Compound	Symmetry	System	Method	Remark	Result
calcium tantalum molybdenum oxide Ca2TaMoO6	P21/m, #11	-	r2SCAN+U	without LO-TO splitting	highest optical phonon frequency at Γ 816 cm-1
yttrium indium selenide YInSe3	Pnma, #62	-	r2SCAN+rVV10	-	crystal density 6.13 g/cm^3; energy relative to competing phases 75 meV/atom; atomisation energy per atom 4.37 eV atom⁻¹
VPd3	Pm-3m	(100) surface	r2SCAN	-	surface formation energy 1.81 J/m2
SrPtIn	Pnma	-	r2SCAN+rVV10	-	bulk modulus B_0 74 GPa
intermetallic Th4OsBi3	P2/c, #13	-	r2SCAN+rVV10	-	crystal density 11.26 g/cm^3; energy relative to competing phases -19 meV/atom; atomisation energy per atom 5.90 eV atom⁻¹; density of states at the Fermi level 0.75 per eV per atom
Cu2MgSnS4	P-42m	-	r2SCAN	-	bulk modulus B_0 72 GPa
Ca3Se2S	Cc	-	r2SCAN+rVV10	-	mean atomic volume 33.4 A^3/atom
calcium magnesium tungsten oxide Ca2MgWO6	P21/c, #14	(11-1) slab	r2SCAN+rVV10	-	surface formation energy 1.54 J/m2